With PBEsol barriers and modes in the five-frequency model, we obtain for an isolated Tl atom in bulk Ir at a temperature of 720 °C a log10 impurity diffusivity [cm^2/s] of -23.56.
Calculations on Sb in Cu at 360 °C and −0.8 GPa with PBEsol barriers and modes in the five-frequency model (remark: positive pressure is hydrostatic tension) yield a log10 impurity diffusivity [cm^2/s] of -16.02.